Calculated properties

1. C12H24CaCl2N6O7 (C2, monoclinic): r²SCAN+rVV10 C 2p electron count per atom (filled states) 2.6, mean energy of the filled carbon 2p states measured from the valence band edge -5.33 eV, O 2p electron count per atom (filled states) 4.9, mean energy of the filled oxygen 2p states measured from the valence band edge -3.65 eV, N 2p electron count per atom (filled states) 3.7, mean energy of the filled nitrogen 2p states measured from the valence band edge -5.84 eV
2. Sr6Au5Sb (Immm): r²SCAN ε2^inter(0.5 eV) 55, ε2^inter(0.75 eV) 25, ε2^inter(1 eV) 14, ε2^inter(1.25 eV) 14, ε2^inter(1.5 eV) 14, ε2^inter(2 eV) 10
3. MnPt5Au2 (I4/mmm, tetragonal): r²SCAN m(Mn) 4.09 μB, m(Au) 0.04 μB
4. SrGd2PtO5 (P4/mbm, tetragonal): r²SCAN Gd spin moment magnitude (with SOC) 6.80 μB